Calculated properties

crystal; space group; system; functional; vacuum work function [eV]
Ga4Mn; Im-3m; (321) slab; r2SCAN meta-GGA; 4.31